We ran DFT (PBEsol) on orthorhombic Cu2ZrTe3 (space group Imm2) (remark: doubtful: the gap is so narrow that the bands may be inverted) and found that its conduction-band effective mass is 0.65 mₑ. When tetragonal CuTl5 (space group P4/mmm) is calculated with optB88-vdW (remark: doubtful: it includes the strain energy of another functional's geometry), the ΔHf is 0.12 eV/atom. We ran HSE06 hybrid DFT on tetragonal Tl2MnSnTe4 (space group I-42m) (+1% equibiaxial strain in (001)) and found that its magnetic moment is 0.00 Bohr magnetons per atom. When monoclinic Ta2S5 (space group C2/c) is calculated with evGW0@r2SCAN, the calculated smallest valence-to-conduction band gap at the same k-point is 1.372 eV. We ran PET-MAD-S 1.6 (machine-learned potential) on trigonal SnGe4Si7 (space group P3m1) and found that its compression modulus is 75 GPa. When ScRh4In3 (space group Pmmm) is calculated with MS-PBEl, the cell volume per atom is 16.4 Å³ per atom. When Ca3ZnO (space group Pm-3m) is calculated with DFT (PBEsol), the ΔHf is -1.25 eV/atom. When Ti4CoNi3 (space group Cm) is calculated with DFT (PBEsol), the cell volume per atom is 13.1 Å³ per atom. We ran AM05 on trigonal ZrCo2Sb2 (space group P-3m1) (at 6 GPa) and found that its cell volume per atom is 17.0 Å³ per atom. We ran DFT (PBEsol) on tetragonal calcium orthostannate (space group I4/mmm) and found that its hole conductivity effective mass (directional harmonic mean) is 1.238 mₑ. We ran Stillinger-Weber (force field) on Cd2HgSe3 (space group P3m1) (on the lattice of Cd2HgS3) and found that its compression modulus is 72 GPa. When tetragonal TiNi4S4 (space group I-42m) is calculated with WC, the near-Fermi-level density of states (DOS, window half-width ≈ 0.2 eV) is 0.821 states/eV per atom. When orthorhombic Ta5TiGa2C2 (space group Amm2) is calculated with MACE-MPA-0 (machine-learned potential), the polycrystalline shear modulus in the Voigt-Reuss-Hill approximation is 87.55 GPa, the Young's modulus E in the Hill approximation is 230.1 GPa, the Poisson's ratio (Voigt–Reuss–Hill average) is 0.314, the polycrystalline longitudinal sound velocity is 5.025 km s⁻¹, the polycrystalline shear wave velocity is 2.617 km s⁻¹ and the θD from the mean sound velocity is 357.5 K. We ran DFT (PBEsol) on monoclinic Ti3V2N4 (space group C2/m) and found that its near-Fermi-level density of states (DOS, window half-width ≈ 0.2 eV) is 0.320 states/eV per atom, its polycrystalline shear modulus in the Voigt-Reuss-Hill approximation is 163.1 GPa, its Young's modulus E in the Hill approximation is 403.3 GPa, its Poisson's ratio (Voigt–Reuss–Hill average) is 0.236, its polycrystalline longitudinal sound velocity is 9.124 km s⁻¹ and its polycrystalline shear wave velocity is 5.360 km s⁻¹. When trigonal Hf2SnS5Se (space group P3m1) (biaxially strained by +3% in the (0001) plane, cell otherwise fixed) is calculated with rev-vdW-DF2, the conduction-band effective mass is 0.61 mₑ. We ran r2SCAN meta-GGA on rhombohedral CdGd3O (space group R-3m) (-2% uniaxial deformation along [0001]) and found that its magnetic moment is 0.00 Bohr magnetons per atom. We ran DFT (PBEsol) on monoclinic MnCrF5 (space group C2/c) and found that its maximum local spin moment is 4.504 μB. We ran SevenNet-0 (machine-learned potential) on tetragonal BaZn3Si (space group P4/nmm) (remark: doubtful: it relaxed to a cell whose proportions differ from the given one's by over 8%) and found that its ΔHf is -0.25 eV/atom. When monoclinic AgInOS (space group P2_1/c) (in the AgGaOS lattice) is calculated with GAM, the calculated smallest valence-to-conduction band gap at the same k-point is 0.644 eV. We ran HSE06 hybrid DFT on monoclinic NaLi2Y3S6 (space group C2/m) and found that its calculated bandgap energy is 3.08 eV. When K2BrI (space group P4/mmm) is calculated with vdW-DF3-opt2 (remark: without LO-TO splitting), the maximum zone-center phonon frequency (no LO-TO splitting) is 142 1/cm. When rhombohedral Pb3Hg2S4Te (space group R3m) (at 2 GPa) is calculated with r2SCAN meta-GGA, the relative change in volume ΔV/V0 is -3.128 %. When Nb3As2 (space group P4/m) is calculated with SevenNet-l3i5 (machine-learned potential), the elastic stiffness c44 is 68.02 GPa, the Poisson's ratio (Voigt–Reuss–Hill average) is 0.342, the polycrystalline longitudinal sound velocity is 5.521 km s⁻¹, the polycrystalline shear wave velocity is 2.704 km s⁻¹ and the θD from the mean sound velocity is 346.7 K. When Sn3Pb3C4Ge2 (space group P3m1) (at 1 GPa) is calculated with r2SCAN meta-GGA, the near-Fermi-level density of states (DOS, window half-width ≈ 0.4 eV) is 0.171 states/eV per atom. When tetragonal Sn2GeSi (space group I-42d) is calculated with r2SCAN meta-GGA, the ΔHf is 0.09 eV/atom. We ran DFT (PBEsol) on monoclinic BaCaRh4In2 (space group P2/m) (+1.2% equibiaxial strain in (001)) and found that its near-Fermi-level density of states (DOS, window half-width ≈ 0.2 eV) is 0.751 states/eV per atom, its E_strain is 2.266 meV/atom and its direction-averaged in-plane stress σip (positive for tension) is 1.302 GPa. When YPt5As (space group P4/mmm) is calculated with PET-OMat-S (machine-learned potential) (remark: without LO-TO splitting), the maximum zone-center phonon frequency (no LO-TO splitting) is 221 1/cm. We ran DFT (PBEsol) on Cd3Mg3S2Te4 (space group P3m1) and found that its elastic stiffness c13 is 30.94 GPa, its elastic stiffness c33 is 68.29 GPa, its elastic stiffness c44 is 11.31 GPa, its Poisson's ratio (Voigt–Reuss–Hill average) is 0.360, its polycrystalline longitudinal sound velocity is 3.661 km s⁻¹ and its polycrystalline shear wave velocity is 1.711 km s⁻¹. When FeCoAl2 (space group P4/mmm) is calculated with r2SCAN-L, the near-Fermi-level density of states (DOS, window half-width ≈ 0.2 eV) is 0.721 states/eV per atom, the average electron speed at the Fermi level is 2.821 10⁵ m/s, the spin polarization near the Fermi level is -65.44 % and the maximum local spin moment is 0.607 μB. We ran WC on trigonal CdZn5S5Se (space group P3m1) and found that its calculated bandgap energy is 1.23 eV. We ran optB88-vdW on orthorhombic Al5PAs4 (space group Imm2) (remark: without LO-TO splitting) and found that its maximum zone-center phonon frequency (no LO-TO splitting) is 415 1/cm. We ran DFT (PBEsol) on monoclinic B6As5Sb (space group Cm) (+1% equibiaxial strain in (001)) and found that its conduction-band effective mass is 0.29 mₑ.